Calculated properties

* monoclinic Cr₅InSe₈ in C2/m: HSE06 hybrid DFT theoretical minimum direct energy gap 1.03 eV
* tetragonal Cd₂Mg₂RbSb₃ in P-4m2: HSE06 hybrid DFT theoretical minimum direct energy gap 0.98 eV, theoretical E_gap with SO coupling 0.77 eV, theoretical spin-orbit-corrected direct band-gap energy 0.80 eV